Calculated properties

Q: What does DFT-PBEsol give for a single Ni adatom on bare TiN(111), ending in Ti (unreacted with the surface) (remark: the same calculation in r2SCAN+rVV10 missed its lab check; the program warned about an electronic state; the slab's magnetism may be an artefact)?
A: The single-atom adsorption strength relative to the gas-phase atom (higher = more strongly bound) is 5.20 eV.

Task: estimate the HSE06+D3(BJ)//r2SCAN+rVV10 result for an isolated W adatom on H-covered Si(110) (H bound 1:1 to the top-layer Si atoms) (including any reaction with the surface) (remark: the same calculation in r2SCAN+rVV10 missed its lab check; it reacts with the surface, and a lower structure may well be missing).
Answer: single-atom adsorption strength relative to the gas-phase atom (higher = more strongly bound) 4.77 eV

Q: What does HSE06+D3(BJ)//r2SCAN+rVV10 give for a single Co adatom on α-cristobalite SiO2(101) with 4.9 Si-CH3 per nm² (unreacted with the surface) (remark: the same calculation in r2SCAN+rVV10 missed its lab check; rests on an intact structure that is metastable against reacting with the surface; the program warned about an electronic state)?
A: The single-atom adsorption strength relative to the gas-phase atom (higher = more strongly bound) is 0.26 eV.